First-principles data

compound & system & method & remark & Fermi-level-independent charge state in the band gap of amorphous InGaZn$_4$O$_7$ [e] \\
\hline
Mg on Zn's site with added H near the interface of amorphous HfO2 on amorphous InGaZn4O7 & 2.3 Å into the amorphous InGaZn4O7 from interface 1 & HSE & one site in one model; shallow levels aren't counted & 1 \\
an O vacancy near the interface of amorphous Al2O3 on amorphous InGaZn4O7 & 2.1 Å into the amorphous Al2O3 from interface 2, at a site bonded to 3 Al & HSE & one site in one model; shallow levels aren't counted; a nearby site is lower; a lower state of another sort isn't counted; a lower structure may be missing & 2 \\